Crystal; Case; Functional; Remark; Energy change on co-adsorbing the two unreacted molecules (negative means bound) [eV]; Overall reaction energy (isolated reactants to isolated products) [eV]; ΔE_rxn from isolated reactants to adsorbed products (before desorption) [eV]; ΔE for desorbing both volatile reaction products [eV]
β-Si3N4(0001) with 6.0 × 10¹⁴ NH2/cm² and 6.0 × 10¹⁴ NH/cm²; "etch step (*N)ZrF3 + HF(g) + H2O(g) → *NH + H2O(g) + ZrF4(g) (HF breaking the last Zr-N back bond, with H2O as the proton's relay; once the site has reacted with 2 HF; Zr in place of the reacting Si atom; the site also has a dative bond to *NH2), 1.50 nm² surface cell"; r2SCAN+rVV10; not checked against measurements; -1.63; 0.33; -2.32; 2.66